LDA predicts that ordered Si0.5Sn0.5 (R-3m) (remark: without LO-TO splitting) has a highest phonon wavenumber at q = 0 (without LO–TO splitting) of 455 cm^-1. r2SCAN predicts that YInGaAlAs4 (Pm) has a crystallographic density Dx of 4.653 g/cm³, an average nearest-neighbor distance of 2.521 Å, a unit-cell edge length a of 5.937 Å, a lattice parameter b of 4.179 Å, a cell length c of 8.630 Å and a lattice parameter β (conventional cell) of 90.13 °. HSE06 gives BaCaAu2AsP (C2/m) an atomic volume of 24.0 Å³/atom. PBEsol predicts that Zn4S2SeTe (I-42m) has a hole effective mass mh* harmonically averaged over directions of 0.263 m_0, an arithmetic mean of the Voigt and Reuss shear moduli of 29.59 GPa, an aggregate Young's modulus Y (VRH) of 77.25 GPa, an elastic constant C11 of 91.36 GPa and an elastic constant C12 of 54.01 GPa. HSE06 gives BaNb2O6 (barium metaniobate) (C2/m) a unit-cell edge length a of 9.954 Å, a lattice parameter b of 3.901 Å, a cell length c of 7.846 Å, a crystallographic density Dx of 4.944 g/cm³, an average nearest-neighbor distance of 1.950 Å and a lattice parameter β (conventional cell) of 112.5 °. Experiment gives BaNb2O6 (orthorhombic) a density of 5.44 g/cm³ (298 K). r2SCAN+D3(BJ)-ATM predicts that Cs2H2SeS (Pm) (remark: doubtful: it includes the strain energy of another functional's geometry) has an alloy formation enthalpy from the P21/m parent compounds CsHS and CsHSe of 3.047 meV/atom. HSE06 predicts that Nb6RhAu (Pm-3) has a minimum optical phonon frequency ω_min at the Γ point (imaginary modes negative) of 58.92 cm^-1. r2SCAN predicts that Sr2InBiO6 (C2/m) has an atomic volume of 14.2 Å³/atom. HISS predicts that InGeS3 (C2/m) (-1% (001) biaxial strain) has a theoretical minimum direct energy gap of 2.268 eV. PBEsol gives Ti3Pt2PdCu2Al (Amm2) a theoretical VBM–CBM gap of 0.00 eV. PET-OMat-S (machine-learned potential) gives BaAg2GeSSe3 (P1) ([100] axis strained uniaxially by +1%) (remark: without LO-TO splitting) a highest phonon wavenumber at q = 0 (without LO–TO splitting) of 338 cm^-1. PBEsol predicts that β-gallium(III) selenide (Cc) (+4.5% (010) biaxial strain, out-of-plane dimension fixed) has a strain energy per atom of 24.79 meV/atom and an average in-plane stress (σxx + σyy)/2 (tensile > 0) of 3.242 GPa. r2SCAN gives ordered W0.5Mo0.5Si (P-6m2) a unit-cell edge length a of 3.128 Å, a cell length c of 6.984 Å, a crystallographic density Dx of 9.428 g/cm³ and an average nearest-neighbor distance of 2.506 Å. HSE06 predicts that Y2RuMg (P4/mmm) has an elastic constant C13 of 39.81 GPa, an elastic constant C33 of 56.56 GPa, an elastic constant C44 of 39.87 GPa, a Poisson's ratio from the Hill-averaged bulk and shear moduli of 0.262, an isotropic aggregate VP of 4.400 km/s and a S-wave velocity of the polycrystalline material of 2.499 km/s. r2SCAN gives LaBi2O4Br (P4/mmm) ([100] axis strained uniaxially by +1.6%) a minimum optical phonon frequency ω_min at the Γ point (imaginary modes negative) of 49.14 cm^-1, an average ε∞ of 5.479 and a n∞ (orientational average) of 2.341. r2SCAN+rVV10 predicts that TaNi2Al (P4/mmm) has a DOS near EF (about ±0.2 eV) of 0.674 states/eV per atom. PET-OMAD-S (machine-learned potential) predicts that AlZn (Cm) has an atomic volume of 15.3 Å³/atom. HSE12s+SOC predicts that Cs2RbAsF6 (Fm-3m) has a minimum optical phonon frequency ω_min at the Γ point (imaginary modes negative) of -115.1 cm^-1. HSEsol gives ordered AlAs0.2Sb0.8 (R3m) (at p = 6 GPa) a theoretical minimum direct energy gap of 1.352 eV. HSE06 gives TiPtSi (F-43m) a theoretical VBM–CBM gap of 1.70 eV. PBEsol predicts that SrLaAg2As2 (P-3m1) has a minimum optical phonon frequency ω_min at the Γ point (imaginary modes negative) of 75.49 cm^-1, a basal-plane resistivity due to electron-phonon scattering at room temperature of 46.48 micro-ohm cm, a c-axis electron-phonon resistivity at room temperature of 167.2 micro-ohm cm, an EPC constant λ of 0.343 and an electronic mean free path ℓ at room temperature of 5.081 nm. HSE06 gives VPd2Zn (P4/mmm) a DOS near EF (about ±0.2 eV) of 0.387 states/eV per atom, a mean Fermi speed of 5.646 10⁵ m/s, an arithmetic mean of the Voigt and Reuss shear moduli of 80.90 GPa, an aggregate Young's modulus Y (VRH) of 211.0 GPa, an elastic constant C11 of 338.1 GPa and an elastic constant C12 of 73.51 GPa. HSE12s+SOC gives Pt4GaSn (P4/mmm) (remark: doubtful) a DOS near EF (about ±0.2 eV) of 0.266 states/eV per atom. LDA gives Al7P2As3Sb2 (R3m) an atomic volume of 23.3 Å³/atom.